Simulation summary

Formula & Case & Theory & Remark & Result \\
\hline
Si(100)-(2×1):H with H–Si–Si–H dimers & O atom (in C3CoNO4; bonded to N, and to Si of the surface) of reacted Co(CO)3(NO) (inserted into a surface Si-Si bond), at a coverage of 0.85/nm² & r2SCAN+rVV10 & other products may be lower & r(O-N) 1.44 Å; d(O–Si_surf) 1.69 Å; vertical offset Δz from the highest non-H atom of the pre-adsorption surface 0.8 Å \\
wurtzite aluminum nitride & O interstitial, q = 0, point group Cs & r²SCAN & - & O–N bond length at the defect 1.470 Å; net spin magnetic moment 0 Bohr magnetons \\